Compound	Symmetry	Case	Method	N(E) within ~0.4 eV of EF [states/eV per atom]
Mo2C (dimolybdenum carbide)	P-31m	Pb substituting for Mo, 1 out of 18	optB86b-vdW	0.610
rhombohedral LaCuO3	-	Sb substituting for Cu, 1 out of 8	HSE06	0.190
TaCo3	P63/mmc	Cu substituting for Co, 1 out of 18	HSE06	0.462
Zr3PdCu2Al3	P31m	neutral Cu on the Al site, 27 atoms per supercell	HSE06	0.518